Computed values

Q: What does mBEEF give for SnGeIn4Se8 (R3m)?
A: The density of electronic states g(E) within roughly 0.4 eV on either side of the Fermi level is 0.223 states/eV per atom.

Task: estimate the r2SCAN result for a neutral Sc vacancy (14-fold site) in Sc4Zn3Al (R-3m) (32-atom cell).
Answer: density of electronic states g(E) within roughly 0.4 eV on either side of the Fermi level 0.692 states/eV per atom

Task: estimate the r2SCAN result for CaPd2Zn2 (P4/mbm).
Answer: density of electronic states g(E) within roughly 0.4 eV on either side of the Fermi level 0.323 states/eV per atom

Task: estimate the r2SCAN+rVV10 result for neutral antisite Hg on the P sublattice in Cs₄HgP₂ (R3̄m) (28-atom cell, from the pure elements) (remark: doubtful: it includes the strain energy of another functional's geometry).
Answer: E_f 1.70 eV

Task: estimate the r2SCAN+D3(BJ) result for a neutral Li interstitial in SrCaCu2F8 (I-4) (24-atom cell).
Answer: total magnetic moment per cell 3 μ_B and maximum spin magnetic moment on a single atom 0.673 μ_B

Q: What does vdW-DF3-opt2 give for As substituting for Te in HfTaSe3Te (P3m1) (1 in 4)?
A: The density of electronic states g(E) within roughly 0.4 eV on either side of the Fermi level is 0.359 states/eV per atom.

Task: estimate the r2SCAN+D3(BJ) result for a nanosheet of PtSSe (P3̄m1) (4 layers).
Answer: E_vac − E_CBM 5.22 eV

Q: What does HISS give for the (010) surface of HgSn3SbAs (P21/m) (8.2 Å film)?
A: The calculated energy gap is 0.00 eV.

Task: estimate the HSE06 result for a substitutional Mn impurity at the Co site in CoPd₅ (R32) (1 in 4).
Answer: density of electronic states g(E) within roughly 0.4 eV on either side of the Fermi level 0.622 states/eV per atom, spin polarization ratio near the Fermi energy -48.52 %, total magnetic moment per cell 16.71 μ_B and maximum spin magnetic moment on a single atom 4.429 μ_B

Q: What does BEEF-vdW give for a neutral Sc monovacancy (site 2 of 2) in YSc₄AlN₆ (C2/m) (36-atom cell, from the pure elements) (remark: doubtful: it includes the strain energy of another functional's geometry)?
A: The E_f is 8.51 eV.

Task: estimate the r2SCAN result for a substitutional Hf impurity at the Sc site in ScSi₂TaO₈ (I4̄) (1 in 4).
Answer: lattice parameter a 4.678 Å, cell parameter along the c axis 10.32 Å, average nearest-neighbor distance at the 8-coordinate dopant site 2.177 Å and volumetric strain based on volume per atom 0.377 %

Q: What does PBEsol give for B20 NiSi (P2₁3)?
A: The density of electronic states g(E) within roughly 0.4 eV on either side of the Fermi level is 0.350 states/eV per atom.